Simulation summary

PBEsol+SOC run on RhNiCuZn intermetallic (space group F-43m) finished: density of states within about 0.2 eV of the Fermi level = 1.359 states/eV per atom
PET-OMat-S (machine-learned potential) run on cobalt bismuth oxide (Co2BiO6) (space group P-31m) finished: bulk modulus = 123 GPa
vdW-DF2 run on InCrO3 (space group Pnma), (100) surface, 10.7 Å film (remark: not the ground state; doubtful: it includes the strain energy of another functional's geometry) finished: surface energy = 1.4 J/m²
DFT (PBEsol) run on Y2ScAg intermetallic (space group P4/mmm), point defect Ta_Sc, sublattice concentration 1/8 finished: density of states within about 0.4 eV of the Fermi level = 1.281 states/eV per atom